Simulation summary

| crystal | symmetry | case | functional | remark | result |
|---|---|---|---|---|---|
| AgMnBr3 | C2/m | (110)-oriented surface, d_slab = 11.5 Å | HISS | - | magnetization M 1.00 μB per atom |
| Ga2Al8P4SbAs5 | C2 | - | hybrid DFT (HSE06) | - | calculated Eg 1.86 eV |
| Pb6CdSnS8 | P2/m | neutral sulfur vacancy defect (Vac_S) (next to 1 Cd and 5 Pb), 32-atom host supercell | DFT (r2SCAN) | - | mean radial displacement of the defect's first coordination shell (positive outward) -0.072 Å; maximum displacement of a host atom from its unrelaxed position 0.312 Å |
| Sc2IrPt | P4/mmm | - | MACE-MPA-0 (machine-learned potential) | - | compression modulus 152 GPa |
| BaSrGe2 | Pmc21 | neutral strontium vacancy defect (Vac_Sr), 32-atom host supercell | r2SCAN+SOC | - | DOS within ~0.4 eV of EF 0.319 states/eV per atom |
| La2H5 | I41/amd | (110) surface, 5.8 Å film | DFT-PBEsol | - | electron work function 2.06 eV |
| CaNbRh | P4/nmm | barium on the calcium site (Ba_Ca), 1 out of 8 | DFT (LDA) | - | DOS within ~0.4 eV of EF 0.774 states/eV per atom |
| Sc3C | Immm | - | PET-OMAD-S (machine-learned potential) | - | compression modulus 69 GPa |
| CsRb3TeSSe4 | Cm | - | MS0 | - | ΔH_mix relative to Rb4TeSSe4 (Cm) and Cs4TeSSe4 (Cm) -0.823 meV atom⁻¹ |
| Mo2N | Pmmn | (100)-oriented surface, d_slab = 7.2 Å | SevenNet-l3i5 (machine-learned potential) | - | γ_surf 2.08 J/m2 |
| Ni8ZnSi2 | Immm | (001) surface, 5.3 Å film | DFT-PBEsol | - | electron work function 5.02 eV |
| Y2Mg3Si2 | P-1 | - | r2SCAN+D3(BJ)-ATM | - | calculated Eg 0.00 eV |
| LiH2OCl | Pmma | nitrogen on the oxygen site (N_O), 1 out of 8 | DFT (r2SCAN) | - | ΔE_sub 4.38 eV |
| Ag2S3 | Fdd2 | (100)-oriented surface, d_slab = 9.0 Å | WC | doubtful: it includes the strain energy of another functional's geometry | γ_surf 0.38 J/m2 |
| Y2SiSe | R-3m | - | OFR2 | - | calculated Eg 0.00 eV |
| ScAlN2 | R3m | carbon on the nitrogen site (C_N) (next to 4 Sc), 1 out of 16 | DFT (r2SCAN) | - | cell parameter a 3.254 Å; c-axis lattice parameter 32.70 Å; average bond length at the dopant site (4 nearest neighbors) 2.143 Å; volume change per atom 0.812 % |
| Ag2PdF4 | P21/c | - | hybrid DFT (HSE06) | - | CBM effective mass 0.63 m_0 |
| HfS3 | P21/m | Si substituting for S (site 3 of 3), 1 in 24 | rVV10 | - | total magnetic moment per cell 2 μB; maximum site-projected spin moment 0.583 μB |
| PtAl2 | - | (311) film, ≈7 Å thick, Al → Ni substitution at the outermost Al sites | HISS | - | electron work function 4.08 eV |
| LaIrSn3 | I4mm | (100)-oriented surface, d_slab = 9.5 Å | optB88-vdW | doubtful | DOS within ~0.2 eV of EF 0.462 states/eV per atom |
| LiRuO3 | Pnma | - | DFT-PBEsol | - | cell volume per atom 9.3 Å³/atom |
| CdZn3Te4 | R3m | neutral Cu interstitial, 32-atom cell | DFT (r2SCAN) | - | maximum displacement of a host atom from its unrelaxed position 0.244 Å |
| Pd2Au | I4/mmm | neutral interstitial boron (B_i), 27-atom host supercell | DFT (r2SCAN) | - | DOS within ~0.4 eV of EF 0.900 states/eV per atom |
| PbCd2HgSe4 | I-42m | - | DFT-PBEsol | - | hole effective mass (harmonic mean over directions) 0.934 m_0; polycrystalline shear modulus in the Voigt-Reuss-Hill approximation 5.70 GPa; VRH-averaged elastic modulus E 16.44 GPa; elastic stiffness c11 54.48 GPa; elastic stiffness c12 42.19 GPa; elastic stiffness c13 42.63 GPa |
| Fr2PtH2 | I4/mmm | cobalt on the platinum site (Co_Pt), 1 out of 5 | DFT-PBEsol | - | calculated gap between the highest occupied and lowest unoccupied levels 0.000 eV |
| Sr3V2O8 | R-3m | In substituting for Sr (10-fold site), 1 in 6 | DFT-PBEsol | doubtful | ΔE_sub 5.51 eV |
| RhNiCu6 | P4/mmm | iron on the copper site (Fe_Cu) (next to 8 Cu and 4 Rh), 1 out of 24 | DFT (r2SCAN) | - | ΔE_sub -0.46 eV |
| orthorhombic CaPbO3 | - | (001)-oriented surface, d_slab = 5.7 Å | r2SCAN+rVV10 | - | EA 4.18 eV |
| Y2ScAu2 | P4/mbm | (100) surface, 11.9 Å film | r2SCAN+SOC | - | DOS within ~0.2 eV of EF 1.015 states/eV per atom |
| gamma′-TaCo3 | - | chromium on the cobalt site (Cr_Co), 1 out of 24 | DFT (r2SCAN) | doubtful: the cells may be in different spin or electronic states, so their differences needn't come from the stated change | ΔE_sub -0.02 eV |
| Mg6AuGa | I4/mmm | - | hybrid DFT (HSE06) | - | calculated Eg 0.00 eV |
| Hf3Ge3N8 | C2 | gallium on the germanium site (Ga_Ge) (site 1 of 2), 1 out of 6 | DFT-PBEsol | - | ΔE_sub 0.54 eV |